| compound | symmetry | theory | density [g/cm³] | states at Fermi level [per eV per atom] |
|---|---|---|---|---|
| Bi2Ru2O7 | Fd-3m | SCAN | 8.83 | 0.24 |